Simulation summary

ScHfZr6 (space group P-6m2, #187), neutral Hf antisite on the Zr site (site 2 of 2), 24-atom cell / LDA / density of states within about 0.4 eV of the Fermi energy 1.030 states/eV per atom